DFT results

compound & symmetry & case & method & remark & defect formation energy ΔHD,q (q = -3, EF = EV) [eV] \\
\hline
ordered Hf0.5Zr0.5O2 & P2_1 & potassium incorporated on the zirconium sublattice, atomically ordered alloy, each species in equilibrium with its pure elemental phase & HSE06 & a hybrid suits this metal reservoir poorly; not checked against measurements & 17.09 \\